[DFT (PBEsol)] Pt2CuAl2 in P3m1, No. 156, constrained to the Ni2CuAl2 lattice: bulk resistivity × MFP, c direction = 15.15 10⁻¹⁶ Ω m²
[r2SCAN meta-GGA] Zn3Al2 in I4/mmm: bulk resistivity × MFP, c direction = 7.240 10⁻¹⁶ Ω m²
[DFT (PBEsol)] SrSnP in P4/nmm, No. 129: bulk resistivity × MFP, c direction = 71.82 10⁻¹⁶ Ω m²
[r2SCAN meta-GGA] La3Sb2Te in P-3m1, No. 164: bulk resistivity × MFP, c direction = 31.32 10⁻¹⁶ Ω m²